Task: estimate the PBE+D3 result for rock-salt KCl (space group Fm-3m).
Answer: TO phonon at Γ 144 cm⁻¹
In experiments on it, the zone-centre TO phonon is 143 cm⁻¹ (300 K, absorption spectra).

Q: What does DFT-LDA give for rutile MnF2 (remark: the highest polar mode's)?
A: The TO phonon at Γ is 384 cm⁻¹.

Task: estimate the HSEsol result for wolframite NiWO4 (remark: the highest polar mode's).
Answer: TO phonon at Γ 893 cm⁻¹

Task: estimate the r2SCAN+rVV10 result for YAG (Y3Al5O12) (space group Ia-3d) (remark: the highest polar mode's).
Answer: TO phonon at Γ 796 cm⁻¹

Task: estimate the HSE result for tellurantimony (Sb2Te3) (remark: the highest polar mode's).
Answer: TO phonon at Γ 165 cm⁻¹

Q: What does revPBE give for xenotime YPO4 (space group I41/amd) (remark: the highest polar mode's)?
A: The TO phonon at Γ is 996 cm⁻¹.

Q: What does PBE0 give for zinc-blende GaSb (space group F-43m)?
A: The TO phonon at Γ is 228 cm⁻¹.
In the lab, GaSb (F-43m) shows a zone-centre TO phonon of 230 cm⁻¹ (300 K).

Q: What does PBE0 give for clausthalite (PbSe)?
A: The TO phonon at Γ is 22.4 cm⁻¹.
Measurements on PbSe (Fm-3m) find a zone-centre TO phonon of 44 cm⁻¹ (300 K).